Computed values

1. La2Pd3Al5 [Ibam]: r2SCAN meta-GGA interband ε2 (3 eV) 10, interband ε2 (5 eV) 8.1